DFT results

Compound & Space group & Case & Theory & Result \\
\hline
rhombohedral Sn2InS4 & R-3m, no. 166 & spin-orbit: if heavy & the Boltzmann equation for a metal (on r2SCAN's electron-phonon coupling, with PBEsol's spin-orbit correction) & resistivity due to phonon scattering at 300 K, calculated with the r2SCAN functional and any correction for spin-orbit interaction 112.68 μΩ-cm; ρ_ph(300 K) along the best-conducting direction (r2SCAN, SOC-corrected where applicable) 95.67 μΩ-cm; maximum-to-minimum directional resistivity ratio from r2SCAN with any spin-orbit coupling correction 1.83; electronic mean free path ℓ at T = 300 K from r²SCAN, with any spin–orbit coupling correction included 2.9 nm; Drude relaxation time at 300 K 5.87 fs; electrical resistivity of a square nanowire 8 nm wide at 300 K (r2SCAN, with any SOC correction) 122.5 μΩ-cm \\
MgAg6Sn & Pmm2 & spin-orbit: if heavy & the Boltzmann equation for a metal (on r2SCAN's electron-phonon coupling, with PBEsol's spin-orbit correction) & resistivity due to phonon scattering at 300 K, calculated with the r2SCAN functional and any correction for spin-orbit interaction 8.65 μΩ-cm; ρ_ph(300 K) along the best-conducting direction (r2SCAN, SOC-corrected where applicable) 6.58 μΩ-cm; maximum-to-minimum directional resistivity ratio from r2SCAN with any spin-orbit coupling correction 1.80; electronic mean free path ℓ at T = 300 K from r²SCAN, with any spin–orbit coupling correction included 14.3 nm; Drude relaxation time at 300 K 12.1 fs; electrical resistivity of a square nanowire 8 nm wide at 300 K (r2SCAN, with any SOC correction) 16.2 μΩ-cm \\
Zr2Be2Zn & P4/mbm & spin-orbit: if heavy & phonons alone in r2SCAN, at 300 K & resistivity due to phonon scattering at 300 K, calculated with the r2SCAN functional and any correction for spin-orbit interaction 86.02 μΩ-cm; electronic mean free path ℓ at T = 300 K from r²SCAN, with any spin–orbit coupling correction included 6.6 nm \\
TlSn2Se3 & P-3m1 & spin-orbit: if heavy & the Boltzmann equation for a metal (on r2SCAN's electron-phonon coupling, with PBEsol's spin-orbit correction) & resistivity due to phonon scattering at 300 K, calculated with the r2SCAN functional and any correction for spin-orbit interaction 236.05 μΩ-cm; minimum eigenvalue of the electron-phonon resistivity tensor ρ_e-ph at 300 K 209.81 μΩ-cm; maximum-to-minimum directional resistivity ratio 1.20; electronic mean free path ℓ at T = 300 K from r²SCAN, with any spin–orbit coupling correction included 0.9 nm; r2SCAN Drude scattering time τ of electrons at 300 K, including any SOC correction 1.7 fs; electrical resistivity of a square nanowire 8 nm wide at 300 K (r2SCAN, with any SOC correction) 227.4 μΩ-cm \\